Calculated properties

formula	space group	system	method	remark	result
NiZnInAs	P3m1, No. 156	-	DFT (LDA)	-	mean density of states in a window of roughly ±0.2 eV centred on EF 0.442 states/eV per atom; mean Fermi velocity ⟨vF⟩ 6.604 10⁵ m/s
HfWO₅	Pmn2₁, No. 31	-	DFT-PBE	-	atomic volume 14 Å^3/atom
CSi₉	I4̄, No. 82	-	GFN1-xTB (tight binding)	-	atomic volume 19 Å^3/atom
Si2As3PO14	P1	-2% biaxial strain in the (001) plane	PET-OMAD-S (machine-learned potential)	-	strain energy 8.026 meV/atom; average in-plane stress (σxx + σyy)/2 (tensile > 0) -6.211 GPa
W₂TiVO₈	Pmmm, No. 47	-	DFT-PBE	doubtful	calculated E_gap 0.0 eV
HfPI	P3m1	-	PBE+D3(BJ)	-	elastic tensor component C33 48.10 GPa; elastic tensor component C44 14.55 GPa; Poisson's ratio νH in the Hill approximation 0.202
SiGe₅	I4̄m2, No. 119	at 4.5 GPa	DFT (LDA)	-	atomic volume 20 Å^3/atom
BaSrTi₂O₆	I4mm, No. 107	+3% uniaxial strain along [100]	DFT-PBEsol	-	atomic volume 12 Å^3/atom
Ag₂GaAlS₄	Aem2, No. 39	-	SevenNet-l3i5+D3(BJ) (machine-learned potential)	-	GH 13.73 GPa; Young's modulus (Voigt–Reuss–Hill average) 38.54 GPa; highest zone-center phonon frequency of the computed cell 469.4 cm^-1; ΔE vs. I4̄ order 64.74 meV/atom
VTiSi	F4̄3m, No. 216	-	DFT-PBEsol	-	lowest optical-branch frequency at the BZ center (negative for an imaginary mode) 180.4 cm^-1
KTiS₂	R3̄m, No. 166	-1.5% biaxial strain in the (11-20) plane	MACE-MPA-0 (machine-learned potential)	-	strain energy 3.661 meV/atom; average in-plane stress (σxx + σyy)/2 (tensile > 0) -1.913 GPa
In₂GaAlO₆	P6̄m2, No. 187	+1% biaxial strain in the (0001) plane, other dimensions held	LAK	-	calculated E_gap 2.6 eV
LiAg2	P6/mmm	-	DFT-PBEsol	-	ΔHf -0.1 eV/atom
VSi₅C₆	P4̄m2, No. 115	at 5 GPa	GFN1-xTB (tight binding)	-	mean density of states in a window of roughly ±0.4 eV centred on EF 0.375 states/eV per atom
RuZrMo₄N₆	P3m1, No. 156	-1% uniaxial strain along [1-100]	PBE+rVV10L	-	calculated E_gap 0.0 eV
BaSrTiRuO₆	P4mm, No. 99	-2.25% biaxial strain in the (110) plane	DFT-PBE	-	atomic volume 12 Å^3/atom